elementary step SiI₃CH₃* + * → SiI₂CH₃* + I* on Mo₅Si₃(110) with Si termination by rev-vdW-DF2 (remark: DFT didn't follow the whole path) -> length of the breaking Si-I bond in the transition state 2.72 Å, imaginary frequency of the transition state (magnitude, rigid slab) 31 cm⁻¹, net atomic Bader charges summed over the adsorbate in the transition state -0.10 e, ZPE(TS) − ZPE(reactant state) -0.01 eV
decomposition of chemisorbed or physisorbed SiI₂CH₂CHCH₂ to surface-bound SiICH₂CHCH₂ and I on Co/Si-terminated CoSi₂(110) by rev-vdW-DF2 -> length of the breaking Si-I bond in the transition state 2.87 Å, imaginary frequency of the transition state (magnitude, rigid slab) 25 cm⁻¹, net atomic Bader charges summed over the adsorbate in the transition state -1.16 e, ZPE(TS) − ZPE(reactant state) -0.01 eV